Simulation summary

cubic boron monoarsenide [#216], -0.8% biaxial strain in the (001) plane by GW (G0W0 from PBE) → calculated band gap 1.77 eV [lab value: unstrained BAs (zincblende, F-43m): band gap 1.82 eV]
TaSbO5 [#1], P1 order with 33% unlike pairs by WC → calculated band gap 1.71 eV
Au2In2Bi [#156] by PBE → calculated band gap 0.00 eV
Pb2FeBiO6 [Fm-3m] by PBEsol (remark: not the ground state) → calculated band gap 0.00 eV
InGaAl2N4 [P-42m], +1.6% uniaxial strain along [001] by HSE06@PBE → calculated band gap 3.06 eV
GeSi2O6 [#5], -3% biaxial strain in the (001) plane by PBEsol → calculated band gap 4.76 eV
Pt2PdNiSi4 [#6], at 8 GPa by PBE → calculated band gap 0.00 eV
Nb2CP MAX phase by PBEsol → calculated band gap 0.00 eV
ordered In0.5Ga0.25Al0.25N [#156] by PBE → calculated band gap 0.36 eV
sodium hexafluorophosphate (NaPF6) [#148] by PBE0@PBE → calculated band gap 10.65 eV
marcasite-type iron diselenide by PBE → calculated band gap 0.36 eV [lab value: band gap 0.9 eV]
Mg10SSe8Te [Cm] by PBEsol → calculated band gap 1.80 eV
cupric telluride (CuTe) [#216] by PBEsol → calculated band gap 0.00 eV
YAl3O6 [#146] by HSE06@PBE → calculated band gap 6.90 eV
TaNbSi2C4 [P3m1], P3m1 order with 10% unlike pairs by PBEsol → calculated band gap 0.00 eV
In3Ga2AlP6 [#156] by HSE06 → calculated band gap 1.57 eV